Calculated properties

interstitial H near the interface of HfO2 on In-terminated InP(001) (0.5 Å into the amorphous HfO2 from interface 2, the lower cation-terminated (001) face of InP against HfO2, bonded to 1 H at charge +1, bonded to 1 Hf + 1 In at charge -1) was studied in HSE06 hybrid DFT (remark: one site in one model; shallow levels aren't counted; the defect moves or rebonds away from this site), where its charge state stable throughout the band gap of InP equals 1 e.